Relaxed structures from a DFT study of the step Cl* + H* → HCl(g) (at the two atoms of one dimer (Si-Cl and Si-H)) on otherwise clean Si0.75Ge0.25(001)-2×1

They can include metastable forms, forms that only their symmetry keeps from distorting, and reference structures, such as a clean host or a free molecule. Many lattices were held, and may come from another functional. Learned potentials proposed many of the starting structures, and made any amorphous part.

A slab (1 Cl, 27 Ge, 33 H and 85 Si atoms), relaxed in r2SCAN+rVV10 with the first 64 atoms held:
146
Lattice="15.5313 0 0 0 15.5313 0 0 0 21" pbc="T T F"
H 13.59 0.77 4.75
H 13.59 3.112 4.75
H 9.707 4.653 4.75
H 13.59 4.653 4.75
H 9.707 6.995 4.75
H 13.59 6.995 4.75
H 1.941 8.536 4.75
H 1.941 10.878 4.75
H 1.941 0.808 4.782
H 5.824 0.808 4.782
H 9.707 0.808 4.782
H 1.941 3.074 4.782
H 5.824 3.074 4.782
H 9.707 3.074 4.782
H 1.941 4.691 4.782
H 5.824 4.691 4.782
H 1.941 6.957 4.782
H 5.824 6.957 4.782
H 5.824 8.574 4.782
H 9.707 8.574 4.782
H 13.59 8.574 4.782
H 5.824 10.84 4.782
H 9.707 10.84 4.782
H 13.59 10.84 4.782
H 1.941 12.457 4.782
H 5.824 12.457 4.782
H 9.707 12.457 4.782
H 13.59 12.457 4.782
H 1.941 14.723 4.782
H 5.824 14.723 4.782
H 9.707 14.723 4.782
H 13.59 14.723 4.782
Si 1.941 1.941 5.75
Si 5.824 1.941 5.75
Si 9.707 1.941 5.75
Ge 13.59 1.941 5.75
Si 1.941 5.824 5.75
Si 5.824 5.824 5.75
Ge 9.707 5.824 5.75
Ge 13.59 5.824 5.75
Ge 1.941 9.707 5.75
Si 5.824 9.707 5.75
Si 9.707 9.707 5.75
Si 13.59 9.707 5.75
Si 1.941 13.59 5.75
Si 5.824 13.59 5.75
Si 9.707 13.59 5.75
Si 13.59 13.59 5.75
Si 0 1.941 7.123
Ge 3.883 1.941 7.123
Si 7.766 1.941 7.123
Si 11.649 1.941 7.123
Ge 0 5.824 7.123
Si 3.883 5.824 7.123
Si 7.766 5.824 7.123
Si 11.649 5.824 7.123
Si 0 9.707 7.123
Si 3.883 9.707 7.123
Si 7.766 9.707 7.123
Si 11.649 9.707 7.123
Ge 0 13.59 7.123
Ge 3.883 13.59 7.123
Si 7.766 13.59 7.123
Si 11.649 13.59 7.123
Si 7.755 0.002 8.485
Ge 11.705 0 8.519
Si 15.515 0.029 8.503
Si 3.88 3.909 8.495
Si 7.682 3.887 8.46
Si 11.679 3.881 8.459
Si 15.481 3.851 8.497
Si 0.029 7.796 8.488
Si 3.932 7.769 8.469
Ge 7.736 7.762 8.515
Ge 11.694 7.766 8.502
Si 3.879 11.624 8.488
Si 7.738 11.645 8.465
Si 11.645 11.648 8.461
Si 15.508 11.622 8.486
Ge 3.948 15.528 8.566
Si 9.69 11.632 9.749
Si 1.929 0.01 9.794
Si 1.907 3.878 9.764
Ge 9.674 3.877 9.765
Si 1.987 7.775 9.758
Si 9.729 7.759 9.816
Si 1.921 11.649 9.766
Si 9.699 15.528 9.794
Si 13.562 3.839 9.913
Si 5.784 3.894 9.907
Si 5.799 7.767 9.942
Ge 5.806 11.67 9.946
Ge 13.569 11.657 9.94
Si 13.646 0.011 9.974
Ge 13.664 7.793 9.978
Si 5.901 15.511 9.98
Si 1.929 1.946 11.097
Si 9.689 1.918 11.137
Si 1.929 5.826 11.073
Si 9.694 5.834 11.124
Si 1.942 9.712 11.093
Si 9.697 9.706 11.093
Si 1.942 13.597 11.091
Si 9.685 13.569 11.068
Si 13.54 1.942 11.351
Ge 5.785 1.958 11.364
Ge 5.795 5.821 11.376
Ge 13.62 5.769 11.386
Ge 5.835 9.685 11.416
Si 13.614 9.735 11.414
Si 5.843 13.613 11.401
Si 13.639 13.616 11.362
Si 3.722 1.854 12.641
Si 11.528 1.852 12.632
Si 11.54 5.842 12.619
Si 3.722 5.925 12.631
Si 3.743 9.562 12.645
Si 11.552 9.666 12.597
Si 0.124 9.83 12.639
Si 7.935 9.789 12.647
Si 0.119 13.474 12.625
Si 7.895 13.484 12.622
Si 3.779 13.73 12.605
Ge 11.568 13.703 12.634
Ge 0.052 2.043 12.66
Ge 7.84 2.066 12.741
Si 0.155 5.71 12.651
Ge 7.891 5.788 12.702
Si 2.856 3.891 13.368
Si 10.625 3.855 13.426
Si 0.991 7.775 13.362
Ge 2.904 11.656 13.429
Si 10.605 11.656 13.384
Si 0.981 15.503 13.393
Si 8.773 15.52 13.378
Si 8.489 7.826 13.823
Si 10.894 7.765 13.835
Si 10.997 0.035 14.093
Si 0.652 3.911 14.13
Si 3.203 7.747 14.072
Si 0.596 11.657 14.105
Si 8.391 11.651 14.061
Ge 3.279 0.004 14.22
Ge 8.373 3.924 14.358
H 11.449 7.78 15.218
Cl 7.788 7.855 15.777

A slab (1 Cl, 27 Ge, 33 H and 85 Si atoms), relaxed in rev-vdW-DF2 with the first 64 atoms held:
146
Lattice="15.5313 0 0 0 15.5313 0 0 0 21" pbc="T T F"
H 13.59 0.77 4.75
H 13.59 3.112 4.75
H 9.707 4.653 4.75
H 13.59 4.653 4.75
H 9.707 6.995 4.75
H 13.59 6.995 4.75
H 1.941 8.536 4.75
H 1.941 10.878 4.75
H 1.941 0.808 4.782
H 5.824 0.808 4.782
H 9.707 0.808 4.782
H 1.941 3.074 4.782
H 5.824 3.074 4.782
H 9.707 3.074 4.782
H 1.941 4.691 4.782
H 5.824 4.691 4.782
H 1.941 6.957 4.782
H 5.824 6.957 4.782
H 5.824 8.574 4.782
H 9.707 8.574 4.782
H 13.59 8.574 4.782
H 5.824 10.84 4.782
H 9.707 10.84 4.782
H 13.59 10.84 4.782
H 1.941 12.457 4.782
H 5.824 12.457 4.782
H 9.707 12.457 4.782
H 13.59 12.457 4.782
H 1.941 14.723 4.782
H 5.824 14.723 4.782
H 9.707 14.723 4.782
H 13.59 14.723 4.782
Si 1.941 1.941 5.75
Si 5.824 1.941 5.75
Si 9.707 1.941 5.75
Ge 13.59 1.941 5.75
Si 1.941 5.824 5.75
Si 5.824 5.824 5.75
Ge 9.707 5.824 5.75
Ge 13.59 5.824 5.75
Ge 1.941 9.707 5.75
Si 5.824 9.707 5.75
Si 9.707 9.707 5.75
Si 13.59 9.707 5.75
Si 1.941 13.59 5.75
Si 5.824 13.59 5.75
Si 9.707 13.59 5.75
Si 13.59 13.59 5.75
Si 0 1.941 7.123
Ge 3.883 1.941 7.123
Si 7.766 1.941 7.123
Si 11.649 1.941 7.123
Ge 0 5.824 7.123
Si 3.883 5.824 7.123
Si 7.766 5.824 7.123
Si 11.649 5.824 7.123
Si 0 9.707 7.123
Si 3.883 9.707 7.123
Si 7.766 9.707 7.123
Si 11.649 9.707 7.123
Ge 0 13.59 7.123
Ge 3.883 13.59 7.123
Si 7.766 13.59 7.123
Si 11.649 13.59 7.123
Si 7.756 0.002 8.498
Si 15.513 0.036 8.521
Si 15.485 3.844 8.519
Si 3.874 3.915 8.512
Si 7.677 3.888 8.472
Si 11.681 3.88 8.468
Si 0.04 7.803 8.506
Si 3.929 7.77 8.486
Ge 7.737 7.761 8.542
Ge 11.691 7.766 8.529
Si 3.878 11.618 8.503
Si 7.746 11.645 8.477
Si 11.643 11.647 8.469
Si 15.518 11.616 8.505
Ge 11.702 0.001 8.55
Ge 3.948 15.528 8.606
Si 1.914 0.011 9.84
Si 1.908 3.876 9.805
Ge 9.675 3.872 9.801
Si 1.99 7.779 9.799
Si 1.929 11.646 9.804
Si 9.696 11.628 9.779
Si 9.685 15.522 9.841
Si 13.559 3.833 9.932
Si 5.78 3.897 9.923
Si 9.727 7.757 9.873
Si 13.655 0.016 10.011
Si 5.791 7.768 9.972
Ge 13.678 7.801 10.017
Ge 5.81 11.673 9.976
Ge 13.57 11.657 9.966
Si 5.919 15.506 10.017
Si 1.925 5.826 11.125
Si 9.701 9.713 11.148
Si 1.942 13.595 11.141
Si 9.68 13.557 11.118
Si 1.921 1.945 11.156
Si 9.679 1.91 11.201
Si 9.699 5.828 11.191
Si 1.947 9.714 11.153
Si 13.53 1.948 11.388
Ge 5.778 1.964 11.404
Ge 5.79 5.818 11.422
Ge 13.628 5.759 11.432
Si 13.653 13.622 11.401
Ge 5.841 9.681 11.473
Si 13.62 9.745 11.471
Si 5.852 13.616 11.451
Si 3.716 1.847 12.708
Si 11.527 1.849 12.69
Ge 0.033 2.066 12.74
Si 0.16 5.703 12.725
Si 11.548 5.84 12.692
Si 3.715 5.933 12.7
Si 3.746 9.54 12.723
Si 11.56 9.673 12.661
Si 0.125 9.847 12.71
Si 7.946 9.813 12.721
Si 0.12 13.465 12.687
Si 7.897 13.469 12.689
Si 3.786 13.746 12.656
Ge 11.579 13.724 12.699
Ge 7.826 2.086 12.838
Ge 7.889 5.772 12.792
Si 2.843 3.892 13.438
Si 0.996 7.781 13.431
Si 8.783 15.516 13.443
Si 10.626 3.853 13.52
Ge 2.902 11.656 13.507
Si 10.597 11.664 13.462
Si 0.981 15.505 13.466
Si 8.498 7.84 13.893
Si 10.91 7.772 13.913
Si 11.02 0.05 14.213
Si 3.219 7.739 14.198
Si 0.56 11.664 14.226
Si 8.366 11.659 14.196
Ge 3.307 0.001 14.347
Si 0.634 3.928 14.268
Ge 8.361 3.93 14.533
H 11.477 7.792 15.304
Cl 7.79 7.88 15.87

A slab (1 Cl, 27 Ge, 33 H and 85 Si atoms), relaxed in PBEsol with the first 64 atoms held:
146
Lattice="15.5313 0 0 0 15.5313 0 0 0 21" pbc="T T F"
H 13.59 0.77 4.75
H 13.59 3.112 4.75
H 9.707 4.653 4.75
H 13.59 4.653 4.75
H 9.707 6.995 4.75
H 13.59 6.995 4.75
H 1.941 8.536 4.75
H 1.941 10.878 4.75
H 1.941 0.808 4.782
H 5.824 0.808 4.782
H 9.707 0.808 4.782
H 1.941 3.074 4.782
H 5.824 3.074 4.782
H 9.707 3.074 4.782
H 1.941 4.691 4.782
H 5.824 4.691 4.782
H 1.941 6.957 4.782
H 5.824 6.957 4.782
H 5.824 8.574 4.782
H 9.707 8.574 4.782
H 13.59 8.574 4.782
H 5.824 10.84 4.782
H 9.707 10.84 4.782
H 13.59 10.84 4.782
H 1.941 12.457 4.782
H 5.824 12.457 4.782
H 9.707 12.457 4.782
H 13.59 12.457 4.782
H 1.941 14.723 4.782
H 5.824 14.723 4.782
H 9.707 14.723 4.782
H 13.59 14.723 4.782
Si 1.941 1.941 5.75
Si 5.824 1.941 5.75
Si 9.707 1.941 5.75
Ge 13.59 1.941 5.75
Si 1.941 5.824 5.75
Si 5.824 5.824 5.75
Ge 9.707 5.824 5.75
Ge 13.59 5.824 5.75
Ge 1.941 9.707 5.75
Si 5.824 9.707 5.75
Si 9.707 9.707 5.75
Si 13.59 9.707 5.75
Si 1.941 13.59 5.75
Si 5.824 13.59 5.75
Si 9.707 13.59 5.75
Si 13.59 13.59 5.75
Si 0 1.941 7.123
Ge 3.883 1.941 7.123
Si 7.766 1.941 7.123
Si 11.649 1.941 7.123
Ge 0 5.824 7.123
Si 3.883 5.824 7.123
Si 7.766 5.824 7.123
Si 11.649 5.824 7.123
Si 0 9.707 7.123
Si 3.883 9.707 7.123
Si 7.766 9.707 7.123
Si 11.649 9.707 7.123
Ge 0 13.59 7.123
Ge 3.883 13.59 7.123
Si 7.766 13.59 7.123
Si 11.649 13.59 7.123
Si 7.757 0.001 8.483
Ge 11.707 0.001 8.529
Si 15.515 0.032 8.503
Si 15.479 3.848 8.5
Si 3.876 3.912 8.496
Si 7.675 3.888 8.46
Si 11.677 3.881 8.458
Si 0.035 7.799 8.49
Si 3.936 7.769 8.471
Ge 7.737 7.761 8.522
Ge 11.699 7.766 8.511
Si 3.878 11.621 8.488
Si 7.738 11.645 8.465
Si 11.643 11.647 8.458
Si 15.507 11.62 8.488
Ge 3.951 15.528 8.579
Si 1.923 0.014 9.804
Si 1.906 3.878 9.771
Ge 9.67 3.874 9.771
Si 1.991 7.778 9.765
Si 9.73 7.756 9.83
Si 9.69 11.628 9.752
Si 1.923 11.65 9.77
Si 9.694 15.525 9.804
Si 13.558 3.836 9.91
Si 5.779 3.897 9.905
Si 5.798 7.767 9.949
Ge 13.565 11.659 9.94
Si 13.655 0.015 9.98
Ge 13.676 7.796 9.989
Ge 5.805 11.67 9.95
Si 5.914 15.509 9.986
Si 1.922 1.949 11.11
Si 1.927 5.828 11.081
Si 9.696 5.83 11.143
Si 1.943 9.715 11.104
Si 9.7 9.708 11.105
Si 1.94 13.597 11.097
Si 9.684 13.561 11.076
Si 9.681 1.913 11.153
Si 13.536 1.946 11.351
Ge 5.781 1.962 11.364
Ge 5.796 5.82 11.383
Ge 13.628 5.762 11.388
Ge 5.84 9.684 11.428
Si 13.621 9.743 11.421
Si 5.845 13.614 11.405
Si 13.647 13.619 11.361
Si 3.72 1.84 12.647
Si 11.529 1.838 12.634
Si 11.548 5.84 12.626
Si 3.719 5.942 12.636
Si 11.561 9.667 12.601
Si 0.126 9.85 12.649
Si 0.119 13.457 12.63
Si 7.894 13.467 12.625
Ge 11.576 13.727 12.639
Si 3.78 13.753 12.604
Ge 0.043 2.064 12.676
Si 0.159 5.692 12.664
Ge 7.892 5.776 12.729
Si 3.743 9.54 12.655
Si 7.941 9.81 12.664
Ge 7.829 2.085 12.764
Si 2.837 3.893 13.331
Si 1.006 7.777 13.322
Si 10.586 11.666 13.344
Si 8.789 15.522 13.333
Si 10.603 3.848 13.4
Ge 2.896 11.658 13.404
Si 1.001 15.504 13.353
Si 8.498 7.834 13.828
Si 10.897 7.766 13.833
Si 10.996 0.043 14.126
Si 3.2 7.744 14.11
Si 0.593 11.662 14.141
Si 8.388 11.66 14.105
Si 0.654 3.915 14.177
Ge 3.28 0.005 14.253
Ge 8.376 3.925 14.411
H 11.455 7.785 15.23
Cl 7.839 7.867 15.806
